{"compound": "amorphous Ga2O3", "system": "Ga atom (neighbours O at 1.81, 1.84, 1.85 and 1.91 Å; nearest metal Ga at 3.05 Å; 2.23 Å from the defect) at an O vacancy (charge +1; the missing O was bonded to 3 Ga; nearest metals Ga at 1.9 Å, Ga at 2.2 Å, Ga at 2.6 Å, Ga at 2.7 Å and Ga at 2.9 Å)", "method": "LAK on r2SCAN geometries", "remark": "a learned potential made the glass; this form is never the stable one in HSE06", "integrated s spin density within the atom's PAW sphere [electrons]": 0.002, "spin-up minus spin-down p occupancy of the atom's PAW sphere [electrons]": 0.000, "d-projected spin population within the atomic PAW sphere [electrons]": 0.001}
{"compound": "vapor-phase elimination of atomic O from WO2Cl to give WOCl", "method": "PBE0-D3(BJ)//ωB97X-D3(BJ)", "remark": "not checked against measurements", "bond strength (BDE, 0 K) [eV]": 6.93}
{"compound": "O_i in an m-HfO2(010) stack between TiN(001) electrodes with 7.5 O/nm² in excess", "system": "at interface 2, within the outer electrode plane, coverage 9.4×10¹³ cm⁻²", "method": "DFT (PBEsol)", "remark": "one site in one model; the defect moves or rebonds away from this site; includes a wider rearrangement of the stack; only its sign was checked against measurements", "electron barrier shift (positive for an increase in effective work function) [eV]": -0.01}
{"compound": "interstitial In impurity in carbon-doped silicon oxide (SiCOH) with 2 CH3 per 3 Si", "system": "ensemble mean over amorphous models, lowest-energy site in each", "method": "PBEsol on r2SCAN geometries", "remark": "not checked against measurements; the glass is a bond-switching model", "charge-state transition level (+1/0) referenced to the VBM [eV]": 4.31}
{"compound": "gas-phase reaction NH3 + cyclo[OSiH2OSiH2OSiH2] → NH2SiH2OSiH2OSiH2OH", "system": "second reactant: a molecular model of a siloxane ring of three Si; surface modeled: silica", "method": "PBE0-D3(BJ)//ωB97X-D3(BJ)", "remark": "not checked against measurements", "enthalpy barrier at 298 K with respect to the free reactants on the singlet potential energy surface [kJ mol⁻¹]": 102.8}
{"compound": "gas-phase dissociation Ru(MeCp)(NH2)⁺ → Ru(NH2) + MeCp⁺", "method": "ωB97M-V//ωB97X-D3(BJ)", "remark": "not checked against measurements; a ground state's spin is unsure", "dissociation energy at 0 K [eV]": 5.56}
{"compound": "gas-phase dissociative ionization e⁻ + InMe(SiH3) → In(SiH3)⁺ + CH3 + 2 e⁻", "method": "B2GP-PLYP-D3(BJ)//ωB97X-D3(BJ)", "remark": "not checked against measurements", "thermodynamic threshold energy at 0 K [eV]": 8.24}
{"compound": "wurtzite InN", "space_group": "P63mc", "system": "zinc atom occupying an indium lattice site, in the q = -1 charge state", "method": "r2SCAN meta-GGA", "Zn-N bond length (4 nearest N atoms) [angstrom]": 2.08, "Zn–N bond-stretching force constant (4 nearest N neighbours) [eV/Å²]": 3.2}